crystal	symmetry	case	method	remark	highest zone-center phonon [cm⁻¹]	experiment
F2OSe	P21/m	P = 4 GPa	HSE06+D3	without LO-TO splitting	1050	-
CsRbBi2F8	C2	-	GGA-PBEsol	without LO-TO splitting	420	-
NaO4PV	I-4	with the lattice vectors of NaBVO4	GGA-PBEsol	without LO-TO splitting	1041	-
zinc blende AlP	F-43m	(111) in-plane biaxial strain of +3%	r²SCAN	without LO-TO splitting	428	unstrained AlP (zincblende, F-43m): zone-centre TO phonon = 54.5 meV, or 440 cm⁻¹
IrPTe	P213	-	PET-MAD-S 1.6 (machine-learned potential)	without LO-TO splitting	364	-
HfOSn	P3m1	-	MACE-MPA-0 (machine-learned potential)	doubtful: it relaxed to a cell whose proportions differ from the given one's by over 8%; without LO-TO splitting	311	-
InAlTe2	I4/mcm	-	r²SCAN	without LO-TO splitting	342	-
Ag3Ga2Sr	P6/mmm	-	GGA-PBEsol	without LO-TO splitting	191	-